Calculated properties

Compound & Space group & Case & Theory & Remark & Lowest zone-center optical phonon frequency (negative if imaginary) [cm^-1] \\
\hline
ordered Sn0.5Ge0.5S & Cmc21, No. 36 & - & DFT-LDA & - & -53.18 \\
Cu2La & P6/mmm, No. 191 & at p = 3 GPa & DFT (PBE) & - & 118.2 \\
Cd2PCl & P3m1 & - & PET-MAD-S 1.6 (machine-learned potential) & - & 36.84 \\
ordered PbHf0.5Ti0.5O3 & P4mm, No. 99 & - & MACE-MPA-0 (machine-learned potential) & - & -92.90 \\
CdPbSe2 & P3m1 & - & DFT (PBEsol) & - & 14.12 \\
GeSi5 & Pmma, No. 51 & - & DFT (PBE) & - & 82.49 \\
InCdS2Cl & P2/m, No. 10 & - & MACE-MPA-0 (machine-learned potential) & - & -28.30 \\
ordered Ge0.375Si0.625 & Cm, No. 8 & -1.5% axial strain in the [100] direction & DFT (PBEsol) & - & 73.77 \\
AlY2ScO6 & R3, No. 146 & - & MACE-MPA-0 (machine-learned potential) & - & 161.5 \\
BiCaK & P4/nmm, No. 129 & - & SevenNet-0 (machine-learned potential) & - & 41.15 \\
ordered Hf0.25Zr0.75O2 & P2, No. 3 & - & MACE-MPA-0 (machine-learned potential) & - & 110.5 \\
SnIn2Cu3Au3 & P3m1, No. 156 & - & SevenNet-0 (machine-learned potential) & doubtful: it relaxed to a cell whose proportions differ from the given one's by over 8% & 17.39 \\